With r2SCAN meta-GGA, we obtain for Sr7MgTa32O88 (P312) a mean atomic volume of 13.0 Å3/atom.

Calculations on PtVO4 (Cmmm) with r2SCAN meta-GGA yield an enthalpy of formation of -1.65 eV per atom.

Calculations on Heusler Co2MnSi (Fm-3m) with r2SCAN meta-GGA yield a lowest antisite pair formation energy of 1.25 eV.

Calculations on β-magnesium pyrovanadate with r2SCAN meta-GGA yield a magnetic moment per atom of 0.00 μB/atom.